Simulation summary

- the aqueous cleavage of the Si-As bond of SiH2(OH)-AsH2 (a cluster model of arsenic-doped silicon) by water (helped by H3PO4), 3 further explicit waters, etchant at 1 mol/L, direct path with no adduct: ωB97M-V/SMD//B3LYP-D4 (remark: this method missed its lab check) ΔE_el(separated reactants → reactant complex) -34.2 kJ/mol, ΔE_elec(TS1), H transfer, referenced to separated reactants 33.4 kJ/mol, ΔE_elec(IM), bond not yet cleaved, referenced to separated reactants 16.6 kJ/mol, electronic energy of the second transition state relative to the separated reactants (Si-O forms, Si-As breaks and H transfer) 22.5 kJ/mol, electronic energy of the post-reaction complex with respect to the separated reactants -96.6 kJ/mol
- Si nitride Si-N scission by HF (Si(OH)3-NHSiH3 cluster, aqueous phase), no further explicit waters, etchant at 1 mol/L, associative path: ωB97M-V/SMD//B3LYP-D4 (remark: this method missed its lab check) ΔE_el(separated reactants → reactant complex) -29.1 kJ/mol, electronic energy of the first saddle point (Si–F bond making with H transfer) relative to the separated-reactant asymptote 3.4 kJ/mol, ΔE_elec of the intermediate (adduct) vs. separated reactants -97.4 kJ/mol, ΔE_elec of the Si–N bond-breaking transition state TS2 vs. separated reactants -71.0 kJ/mol, electronic energy of the post-reaction complex with respect to the separated reactants -93.2 kJ/mol
- the aqueous cleavage of the W-O bond of WO2(OH)-OWO2OH (a cluster model of WO3) by acid hydrolysis with H3O⁺, 4 further explicit waters, etchant at 1 mol/L, hydrolysis: ωB97M-V/SMD//B3LYP-D4 (remark: this method missed its lab check; includes the metal's uptake of water; the metal may hold too few waters; forms with a further bridge, which can be much lower, were left out) ΔE_el(separated reactants → reactant complex) -116.8 kJ/mol, electronic energy of the post-reaction complex with respect to the separated reactants -85.6 kJ/mol
- the aqueous cleavage of the Si-Si bond of SiH2F-SiH3 (a cluster model of silicon) by F⁻ with NH4⁺, 3 further explicit waters, etchant at 1 mol/L, its parts already together, associative path: ωB97M-V/SMD//B3LYP-D4 (remark: this method missed its lab check) ΔE_el(separated reactants → reactant complex) -34.5 kJ/mol, electronic energy ΔE of the first intermediate (an adduct) with the separated reactants as zero -62.2 kJ/mol, electronic energy of the second transition state relative to the separated reactants (Si-O forms and Si-Si breaks) 14.7 kJ/mol, ΔE_elec of INT2 (bond broken, new group on the center) vs. separated reactants -8.6 kJ/mol, ΔE(TS3) vs. separated reactants (2 H transfers) 11.5 kJ/mol, electronic energy of the post-reaction complex with respect to the separated reactants -165.9 kJ/mol
- the aqueous cleavage of the Ge-Si bond of Ge(OH)3-SiH3 (a cluster model of SiGe) by F⁻ with NH4⁺, 3 further explicit waters, etchant at 1 mol/L, its parts already together, associative path: ωB97M-V/SMD//B3LYP-D4 (remark: this method missed its lab check) ΔE_el(separated reactants → reactant complex) -52.4 kJ/mol, TS1 electronic energy relative to the free reactants (Ge-F bond forms) -39.4 kJ/mol, ΔE_elec of the intermediate (adduct) vs. separated reactants -49.2 kJ/mol, relative electronic energy of transition state 2 (Ge-Si scission and H transfer, separated reactants as zero) 98.4 kJ/mol, electronic energy of the post-reaction complex with respect to the separated reactants -68.3 kJ/mol
- aqueous etching of the Si-C bond of Si(OH)2F-CH2SiH3, a cluster model of SiC or SiCO, by a pair of HF molecules, 3 additional explicit water molecules, 1 M preassociated etchant, associative pathway: ωB97M-V/SMD//B3LYP-D4 (remark: this method missed its lab check) ΔE_el(separated reactants → reactant complex) -38.3 kJ/mol, TS1 electronic energy relative to the free reactants (Si-F bond forms) -17.6 kJ/mol, electronic energy ΔE of the first intermediate (an adduct) with the separated reactants as zero -38.9 kJ/mol, electronic energy of the second transition state relative to the separated reactants (Si-F forms and 3 H transfers) 24.9 kJ/mol, electronic energy of the second intermediate (adduct) relative to the isolated reactants -55.9 kJ/mol, electronic energy of the third transition state (Si–C bond breaking with hydrogen transfer) with respect to the isolated reactants 71.7 kJ/mol
- the aqueous cleavage of the W-N bond of WO2(OH)-NHWO2OH (a cluster model of the oxidised surface of a nitride of W) by F⁻, 3 further explicit waters, etchant at 1 mol/L, a path on which the metal first binds the new group: ωB97M-V/SMD//B3LYP-D4 (remark: this method missed its lab check; includes the metal's uptake of water; the metal may hold too few waters; forms with a further bridge, which can be much lower, were left out) ΔE_el(separated reactants → reactant complex) -160.5 kJ/mol, electronic energy of the first saddle point (W–F bond making with H transfer) relative to the separated-reactant asymptote -131.2 kJ/mol, electronic energy of the uncleaved intermediate with a new non-water group attached to the metal, relative to the sum of the isolated reactant energies -181.5 kJ/mol, ΔE_elec of the W–N bond-breaking transition state TS2 vs. separated reactants -144.5 kJ/mol, electronic energy of the post-reaction complex with respect to the separated reactants -216.1 kJ/mol
- aqueous cleavage of the Si-O bond of Si(OSi(OH)3)F2-OSi(OH)3 (a cluster model of SiO2) by acid hydrolysis with H3O⁺, 3 extra explicit H2O, [etchant] = 1 M, associative pathway: ωB97M-V/SMD//B3LYP-D4 (remark: this method missed its lab check; probably too high, as the hydronium must stay beside the bond) ΔE_el(separated reactants → reactant complex) -49.2 kJ/mol, TS1 electronic energy relative to the free reactants (Si-O bond forms) -24.1 kJ/mol, electronic energy ΔE of the first intermediate (an adduct) with the separated reactants as zero -29.4 kJ/mol, ΔE(TS2, H transfer) relative to separated reactants 14.8 kJ/mol, electronic energy of the second intermediate (adduct) relative to the isolated reactants 10.4 kJ/mol, TS3 electronic energy (H transfer, vs. free reactants) 15.7 kJ/mol
- breaking of the Si-O bond in a cluster model of SiO2, Si(OH)F2-OSiH3, on reaction with OH⁻ in the aqueous phase, 1 explicit waters beyond the reactants, c(etchant) = 1 mol/L, associative: ωB97M-V/SMD//B3LYP-D4 (remark: this method missed its lab check; with so few waters the separated reactants lie too high, so the etchant seems too reactive) ΔE_el(separated reactants → reactant complex) -110.7 kJ/mol, electronic energy of TS1 (Si–O bond formation and 2 H transfers) relative to the separated reactants -55.0 kJ/mol, ΔE_elec of the intermediate (adduct) vs. separated reactants -150.1 kJ/mol, relative electronic energy of transition state 2 (Si-O scission and H transfer, separated reactants as zero) -84.6 kJ/mol, electronic energy of the post-reaction complex with respect to the separated reactants -141.4 kJ/mol
- Zn–Te bond oxidation in Zn(OH)(H2O)2-TeH (ZnTe cluster model) by aqueous H2O2, with 3 extra water molecules treated explicitly, 1 mol L⁻¹ etchant, oxidation via a multistep mechanism: ωB97M-V/SMD//B3LYP-D4 (remark: this method missed its lab check; includes the metal's uptake of water; the metal may hold too few waters) ΔE_el(separated reactants → reactant complex) -78.4 kJ/mol, electronic energy of the first saddle point (Zn–O bond making with H transfer) relative to the separated-reactant asymptote -38.5 kJ/mol, electronic energy of the uncleaved intermediate with a new non-water group attached to the metal, relative to the sum of the isolated reactant energies -74.5 kJ/mol, electronic energy of the post-reaction complex with respect to the separated reactants -264.2 kJ/mol
- the aqueous cleavage of the Si-Si bond of Si(OH)3-Si(OH)3 (a cluster model of silicon) by HF2⁻, 3 further explicit waters, etchant at 1 mol/L, associative path: ωB97M-V/SMD//B3LYP-D4 (remark: this method missed its lab check) ΔE_el(separated reactants → reactant complex) -77.7 kJ/mol, TS1 electronic energy relative to the free reactants (Si-F bond forms) -49.3 kJ/mol, electronic energy ΔE of the first intermediate (an adduct) with the separated reactants as zero -61.0 kJ/mol, ΔE‡_elec (separated reactants → TS2, Si–Si bond rupture) -12.5 kJ/mol, ΔE_elec of INT2 (bond broken, new group on the center) vs. separated reactants -40.4 kJ/mol, TS3 electronic energy (H transfer, vs. free reactants) -23.7 kJ/mol
- Si-O bond-breaking step in wet etching of SiO2 (modeled by the Si(OSiH3)(OH)2-OSiH3 cluster) by liquid water, associative route in pure H₂O, 2 explicit waters in addition to the reactants: ωB97M-V/SMD//B3LYP-D4 (remark: this method missed its lab check) ΔE_el(separated reactants → reactant complex) -42.1 kJ/mol, TS1 electronic energy relative to the free reactants (Si-O bond forms) -9.1 kJ/mol, electronic energy ΔE of the first intermediate (an adduct) with the separated reactants as zero -11.5 kJ/mol, ΔE(TS2, H transfer) relative to separated reactants 22.9 kJ/mol, electronic energy of the second intermediate (adduct) relative to the isolated reactants 17.8 kJ/mol, electronic energy of the third transition state relative to the separated reactants, Si-O breaks and 2 H transfers 21.9 kJ/mol
- the aqueous cleavage of the Sn-O bond of Sn(OH)3-OIn(OH)2(H2O) (a cluster model of an oxide of In, Ga, Zn or Sn, such as IGZO or ITO) by oxalic acid, 3 further explicit waters, etchant at 1 mol/L, a path on which the metal first binds the new group: ωB97M-V/SMD//B3LYP-D4 (remark: this method missed its lab check; includes the metal's uptake of water; the metal may hold too few waters; forms with a further bridge, which can be much lower, were left out) ΔE_el(separated reactants → reactant complex) -124.6 kJ/mol, TS1 electronic energy relative to the free reactants (Sn-O bond forms) -120.1 kJ/mol, electronic energy of the uncleaved intermediate with a new non-water group attached to the metal, relative to the sum of the isolated reactant energies -198.9 kJ/mol, relative electronic energy of transition state 2 (Sn-O scission and H transfer, separated reactants as zero) -105.0 kJ/mol, electronic energy of the post-reaction complex with respect to the separated reactants -172.6 kJ/mol
- Ge(OH)3-GeH3 + F⁻ + NH4⁺ in water, Ge-Ge bond cleavage (cluster model of germanium), 3 additional explicit water molecules, 1 M preassociated etchant, associative pathway: ωB97M-V/SMD//B3LYP-D4 (remark: this method missed its lab check) ΔE_el(separated reactants → reactant complex) -50.7 kJ/mol, TS1 electronic energy relative to the free reactants (Ge-F bond forms) -39.9 kJ/mol, electronic energy ΔE of the first intermediate (an adduct) with the separated reactants as zero -45.9 kJ/mol, ΔE‡_elec (separated reactants → TS2, Ge–Ge bond rupture) 63.9 kJ/mol, ΔE_elec of INT2 (bond broken, new group on the center) vs. separated reactants 57.0 kJ/mol, TS3 electronic energy (H transfer, vs. free reactants) 76.9 kJ/mol
- ScCl2(H2O)–NHSc(OH)2(H2O) + H3O⁺(aq) (Sc–N acid hydrolysis, ScN cluster model), 3 additional explicit water molecules, 1 M etchant, hydrolysis: ωB97M-V/SMD//B3LYP-D4 (remark: this method missed its lab check; includes the metal's uptake of water; the metal may hold too few waters; forms with a further bridge, which can be much lower, were left out) ΔE_el(separated reactants → reactant complex) -216.7 kJ/mol, electronic energy of the transition state relative to the separated reactants (Sc-N breaks and 2 H transfers) -151.9 kJ/mol, electronic energy of the post-reaction complex with respect to the separated reactants -252.0 kJ/mol
- the aqueous oxidation of the Si-Si bond of Si(OH)3-SiH(SiH3)2 (a cluster model of silicon) by H2O2, 3 further explicit waters, etchant at 1 mol/L, multistep oxidation: ωB97M-V/SMD//B3LYP-D4 (remark: this method missed its lab check) ΔE_el(separated reactants → reactant complex) -46.1 kJ/mol, electronic energy of the first saddle point (Si–O bond making with H transfer) relative to the separated-reactant asymptote 6.6 kJ/mol, electronic energy ΔE of the first intermediate (an adduct) with the separated reactants as zero 5.7 kJ/mol, ΔE(TS2, H transfer) relative to separated reactants 17.2 kJ/mol, electronic energy of the second intermediate (adduct) relative to the isolated reactants -11.5 kJ/mol, electronic energy of the third transition state relative to the separated reactants (Si-O forms, Si-Si breaks, O-O breaks and 2 H transfers) 38.6 kJ/mol
- oxidation of the Si–Ge bond in SiH(GeH3)2-GeH3 (a cluster model of SiGe) by aqueous H2O2 in the presence of F⁻, 3 more explicit waters, c(etchant) = 1 mol/L, etchant preassembled, oxidation in multiple steps: ωB97M-V/SMD//B3LYP-D4 (remark: this method missed its lab check) ΔE_el(separated reactants → reactant complex) -25.6 kJ/mol, electronic energy of TS1 (Si–O bond formation and 2 H transfers) relative to the separated reactants 39.8 kJ/mol, ΔE_elec of the intermediate (adduct) vs. separated reactants 25.0 kJ/mol, relative electronic energy of TS2 (Ge-O forming, Si-Ge breaking, O-O breaking, H transfer) vs. separated reactants 67.8 kJ/mol, electronic energy of the post-reaction complex with respect to the separated reactants -435.4 kJ/mol
- breaking of the Si-Ge bond in a cluster model of SiGe, SiH(GeH3)(SiH3)-GeH3, on reaction with OH⁻ in the aqueous phase, 3 extra explicit H2O, [etchant] = 1 M, associative pathway: ωB97M-V/SMD//B3LYP-D4 (remark: this method missed its lab check) ΔE_el(separated reactants → reactant complex) -21.8 kJ/mol, TS1 electronic energy relative to the free reactants (Si-O bond forms) -15.6 kJ/mol, electronic energy ΔE of the first intermediate (an adduct) with the separated reactants as zero -41.2 kJ/mol, ΔE_elec of INT2 (bond broken, new group on the center) vs. separated reactants -39.1 kJ/mol, TS3 electronic energy (H transfer, vs. free reactants) -15.7 kJ/mol, electronic energy of the post-reaction complex with respect to the separated reactants -100.7 kJ/mol
- HF2⁻/NH4⁺-driven aqueous cleavage of the Si-N bond in the SiO_xN_y model cluster Si(OSiH3)3-NHSiH3, 3 additional explicit water molecules, 1 M preassociated etchant, associative pathway: ωB97M-V/SMD//B3LYP-D4 (remark: this method missed its lab check) ΔE_el(separated reactants → reactant complex) -32.5 kJ/mol, electronic energy of the first saddle point (Si–F bond making with H transfer) relative to the separated-reactant asymptote -26.9 kJ/mol, electronic energy ΔE of the first intermediate (an adduct) with the separated reactants as zero -43.4 kJ/mol, ΔE(TS2, H transfer) relative to separated reactants -30.2 kJ/mol, electronic energy of the second intermediate (adduct) relative to the isolated reactants -76.9 kJ/mol, electronic energy of TS3 (Si-N bond cleavage) relative to the separated reactants -45.0 kJ/mol
- Ge-O bond-breaking step in wet etching of GeO2 (modeled by the Ge(OGeH3)2(OH)-OGeH3 cluster) by liquid water, associative route in pure H₂O, 3 explicit waters in addition to the reactants: ωB97M-V/SMD//B3LYP-D4 (remark: this method missed its lab check) ΔE_el(separated reactants → reactant complex) -47.4 kJ/mol, electronic energy of TS1 (Ge–O bond formation and 2 H transfers) relative to the separated reactants 10.8 kJ/mol, electronic energy ΔE of the first intermediate (an adduct) with the separated reactants as zero -26.1 kJ/mol, electronic energy of the second intermediate (adduct) relative to the isolated reactants -26.1 kJ/mol, ΔE_elec of the Ge–O bond-breaking transition state TS2 vs. separated reactants -22.0 kJ/mol, electronic energy of the post-reaction complex with respect to the separated reactants -36.0 kJ/mol
- rupture of the Sn–N bond of SnF3-NHSn(OH)3 (a molecular model of the oxidised surface of tin nitride) by the OH⁻ anion in water, 3 additional explicit water molecules, 1 M etchant, hydrolysis: ωB97M-V/SMD//B3LYP-D4 (remark: this method missed its lab check; includes the metal's uptake of water; the metal may hold too few waters; forms with a further bridge, which can be much lower, were left out) ΔE_el(separated reactants → reactant complex) -349.0 kJ/mol, electronic energy of the post-reaction complex with respect to the separated reactants -339.9 kJ/mol
- oxidation of the Si–Ge bond in the SiGe cluster model SiH3-GeH3 by ClO⁻ in water, extra explicit H2O: 3, etchant: 1 mol/L, mechanism: one-step oxidation: ωB97M-V/SMD//B3LYP-D4 (remark: this method missed its lab check) ΔE_el(separated reactants → reactant complex) -21.9 kJ/mol, electronic energy of the transition state relative to the separated reactants (Si-O forms, Ge-O forms, Si-Ge breaks and O-Cl breaks) -1.5 kJ/mol, electronic energy of the post-reaction complex with respect to the separated reactants -450.1 kJ/mol
- aqueous cleavage of the Si-O bond of Si(OH)3-OSO2OH (a cluster model of SiO2 in sulfuric acid) by water (helped by NH3), 3 extra explicit H2O, [etchant] = 1 M, associative pathway: ωB97M-V/SMD//B3LYP-D4 (remark: this method missed its lab check) ΔE_el(separated reactants → reactant complex) -171.1 kJ/mol, TS1 electronic energy relative to the free reactants (Si-O bond forms) -145.5 kJ/mol, ΔE_elec of the intermediate (adduct) vs. separated reactants -161.7 kJ/mol, ΔE_elec of the Si–O bond-breaking transition state TS2 vs. separated reactants -138.3 kJ/mol, electronic energy of the post-reaction complex with respect to the separated reactants -179.2 kJ/mol
- breaking of the Si–O linkage by H3PO4 in water for phosphosilicate glass modeled as the SiF3-OPO(OH)2 cluster, 3 extra explicit H2O, [etchant] = 1 M, associative pathway: ωB97M-V/SMD//B3LYP-D4 (remark: this method missed its lab check) ΔE_el(separated reactants → reactant complex) -77.8 kJ/mol, TS1 electronic energy relative to the free reactants (Si-O bond forms) -76.7 kJ/mol, ΔE_elec of the intermediate (adduct) vs. separated reactants -106.3 kJ/mol, electronic energy of TS2 (Si–O bond cleavage and 2 H transfers) relative to separated reactants -71.8 kJ/mol, electronic energy of the post-reaction complex with respect to the separated reactants -101.5 kJ/mol